DFT results

superlattice of alternating (111) layers of rock-salt MgO and BeO, layer thicknesses of 4 and 2 cation planes, stress-free P1 structure by r2SCAN+rVV10 (remark: not checked against measurements; the rock-salt cell is partly reconstructed; functionals give different space groups) -> share of O in the valence band edge 0.98, share of O in the conduction band edge 0.53, share of Mg in the conduction band edge 0.38, share of Be in the conduction band edge 0.08
anatase cell of 16 TiO2 units with magnesium replacing 1 of the titanium atoms and 2 H in the interstices, stress-free P1 structure, lowest-energy arrangement identified by r2SCAN+rVV10 (remark: not checked against measurements) -> share of O in the valence band edge 0.97, share of Ti in the conduction band edge 0.98